DFT results

MgCd2Zn3Te6 (space group Pmm2) | PET-OMat-S (machine-learned potential) | bulk modulus K 38 GPa
CuIn<sub>2</sub>Ni<sub>2</sub> (space group P3m1) | HSE06 | bulk modulus K 110 GPa
L10 VIr (space group P4/mmm) | PBEsol | bulk modulus K 302 GPa
CdLi<sub>2</sub>S<sub>2</sub>SiTe<sub>2</sub> (space group C2), on the lattice of Li2ZnSiS2Te2 | PET-OMat-S (machine-learned potential) | bulk modulus K 44 GPa
intermetallic TbPdAl₅ (space group #123) | PBEsol | bulk modulus K 95 GPa
LiMgPtSb (space group F-43m) | PBEsol | bulk modulus K 94 GPa
Mg<sub>2</sub>PbTi (space group P4/mmm) | r2SCAN | bulk modulus K 67 GPa
Hf<sub>2</sub>Mn (space group C2/m) | PET-OMat-S (machine-learned potential) | bulk modulus K 122 GPa
carbon dioxide (space group P4<sub>2</sub>/mnm) | PBEsol+D3 | bulk modulus K 12 GPa [experimental value: CO2 (I, Pa-3): bulk modulus 6 GPa (high-pressure phase, zero-pressure value)]
Na<sub>2</sub>SiTe<sub>4</sub>Zn (space group I-4) | PET-OMat-S (machine-learned potential) | bulk modulus K 22 GPa
HOScSe (space group P2<sub>1</sub>/m), on the lattice of LuHOSe | r2SCAN | bulk modulus K 48 GPa
CaPtP6 (space group C2/m), on the lattice of SrPtP6 | r2SCAN | bulk modulus K 43 GPa